With RPBE on r²SCAN geometries, we obtain for the Sb recoil in gallium(III) antimonide (#216) (bonded to 4 Ga, 144-atom cell at 0 K, kicked along [1 0.08 0.09], 55° from pointing at a bonded neighbour, on a line that passes 1.6 Å from the Ga atom 4.8 Å ahead, one trajectory after a recoil of 13.1 eV) (remark: not checked against measurements) a maximum potential energy along the trajectory relative to the perfect crystal of 9.57 eV.
Calculations on a recoiling Al atom in AlN (P63mc) (wurtzite structure, bonded to 4 N, 192-atom cell at 0 K, kicked about 3° off [0001], 3° from pointing at a bonded neighbour, on a line that passes 0.1 Å from the N atom 1.9 Å ahead, one trajectory after a recoil of 106 eV) with RPBE on r²SCAN geometries (remark: not checked against measurements) yield a maximum potential energy along the trajectory relative to the perfect crystal of 72.14 eV.
Calculations on the Al recoil in aluminium arsenide (#216) (bonded to 4 As, 144-atom cell at 0 K, kicked along [-1 0.15 0.55], 46° from pointing at a bonded neighbour, on a line that passes 1.1 Å from the As atom 4.6 Å ahead, one trajectory after a recoil of 29.7 eV) with PBEsol on r²SCAN geometries (remark: not checked against measurements) yield a maximum potential energy along the trajectory relative to the perfect crystal of 19.66 eV.
Calculations on the P recoil in indium monophosphide (#216) (bonded to 4 In, 144-atom cell at 0 K, kicked along [-0.2 -1 -0.57], 29° from pointing at a bonded neighbour, on a line that passes 1.2 Å from the In atom 2.2 Å ahead, one trajectory after a recoil of 14.3 eV) with r²SCAN molecular dynamics yield a ΔE_pot at 39.53 fs (relative to the pristine crystal) of 6.42 eV, a ΔE_pot at 59.51 fs (relative to the pristine crystal) of 8.44 eV, a ΔE_pot at 85.85 fs (relative to the pristine crystal) of 9.53 eV, a ΔE_pot at 132.33 fs (relative to the pristine crystal) of 9.70 eV, a ΔE_pot at 192.92 fs (relative to the pristine crystal) of 12.18 eV and a ΔE_pot at 292.05 fs (relative to the pristine crystal) of 9.16 eV.
Calculations on the W recoil in tungsten(IV) sulfide (2H polytype, bonded to 6 S, 150-atom cell at 0 K, at r2SCAN+rVV10's lattice, kicked along [1 -0.71 -0.29 -0.73], 24° from pointing at a bonded neighbour, on a line that passes 1.0 Å from the S atom 2.2 Å ahead, one trajectory after a recoil of 18.8 eV) with r²SCAN molecular dynamics yield a ΔE_pot at 10.43 fs (relative to the pristine crystal) of 2.77 eV, a ΔE_pot at 13.19 fs (relative to the pristine crystal) of 3.96 eV, a ΔE_pot at 19.23 fs (relative to the pristine crystal) of 5.50 eV, a ΔE_pot at 29.25 fs (relative to the pristine crystal) of 6.51 eV, a ΔE_pot at 41.56 fs (relative to the pristine crystal) of 9.83 eV and a ΔE_pot at 62.91 fs (relative to the pristine crystal) of 11.49 eV.
Calculations on the Sb recoil in aluminium antimonide (#216) (bonded to 4 Al, 144-atom cell at 0 K, kicked about 3° off [-1-1-1], 3° from pointing at a bonded neighbour, on a line that passes 0.1 Å from the Al atom 2.7 Å ahead, one trajectory after a recoil of 10.9 eV) with r²SCAN molecular dynamics yield a ΔE_pot at 76.98 fs (relative to the pristine crystal) of 6.78 eV, a ΔE_pot at 113.46 fs (relative to the pristine crystal) of 8.58 eV, a ΔE_pot at 170.18 fs (relative to the pristine crystal) of 9.02 eV, a ΔE_pot at 257.84 fs (relative to the pristine crystal) of 8.60 eV, a ΔE_pot at 384.45 fs (relative to the pristine crystal) of 6.46 eV and a ΔE_pot at 574.37 fs (relative to the pristine crystal) of 7.56 eV.
Calculations on the Ga recoil in gallium monophosphide (#216) (bonded to 4 P, 144-atom cell at 0 K, kicked along [-1 -0.72 0.65], 11° from pointing at a bonded neighbour, on a line that passes 0.5 Å from the P atom 2.3 Å ahead, one trajectory after a recoil of 17.2 eV) with r²SCAN molecular dynamics yield a ΔE_pot at 650.77 fs (relative to the pristine crystal) of 10.31 eV.